First-principles data

At the DFT (PBE) level, FeCo7 (space group Cmm2) (+2% uniaxial strain along [010]) shows a longest Co–neighbour distance in the first coordination sphere of 2.560 Å and a strain averaged over the two transverse directions of -0.413 %.

According to DFT (PBEsol), intermetallic Fe5Co2Ni3 (space group P2/m) (under uniaxial strain of +1% in the [010] direction) has a longest Co–neighbour distance in the first coordination sphere of 2.510 Å and a strain averaged over the two transverse directions of -0.292 %.

At the DFT (PBE) level, the vanadium cobalt nickel silicide VCo2NiSi2 (space group Pmc21) shows a longest Co–neighbour distance in the first coordination sphere of 2.279 Å.

According to DFT (PBEsol), CoSb2 (space group Pnnm) (-2% biaxial strain in the (010) plane) has a longest Co–neighbour distance in the first coordination sphere of 2.508 Å and a perpendicular strain ε⊥ along the (010) normal of 0.871 %.

At the DFT (PBEsol) level, HfCoNi2Si4 (space group Pm) (+2% uniaxial strain along [100]) shows a longest Co–neighbour distance in the first coordination sphere of 2.439 Å and a strain averaged over the two transverse directions of -0.747 %.

According to DFT (PBE), intermetallic Fe3Co2Ni (space group Cmmm) (+0.75% (010) biaxial strain) has a longest Co–neighbour distance in the first coordination sphere of 3.027 Å and a perpendicular strain ε⊥ along the (010) normal of -0.686 %.

At the DFT (PBEsol) level, intermetallic CoFe (space group Pmm2) shows a longest Co–neighbour distance in the first coordination sphere of 2.434 Å.

According to DFT (PBEsol), intermetallic Ag3CuCo2Sn2 (space group Amm2) (under uniaxial strain of +1.5% in the [100] direction) has a longest Co–neighbour distance in the first coordination sphere of 2.889 Å and a strain averaged over the two transverse directions of -0.464 %.

At the DFT (PBE) level, the cobalt tungsten phosphide CoWP (space group Pnma) (+1.2% (001) biaxial strain) shows a longest Co–neighbour distance in the first coordination sphere of 2.348 Å and a perpendicular strain ε⊥ along the (001) normal of -0.946 %.

According to DFT-LDA, the iron cobalt nickel boride FeCo2NiB4 (space group Pm) (-1% (010) biaxial strain) has a longest Co–neighbour distance in the first coordination sphere of 2.126 Å and a perpendicular strain ε⊥ along the (010) normal of 0.979 %.

According to DFT (PBE), intermetallic MnCoNi2 (space group Pmmm) (under uniaxial strain of -1.5% in the [001] direction) has a longest Co–neighbour distance in the first coordination sphere of 2.506 Å and a strain averaged over the two transverse directions of 0.329 %.

At the DFT (PBE) level, intermetallic CaMgCo2Al8 (space group Cmmm) (-1% (001) biaxial strain) shows a longest Co–neighbour distance in the first coordination sphere of 2.543 Å and a perpendicular strain ε⊥ along the (001) normal of 0.935 %.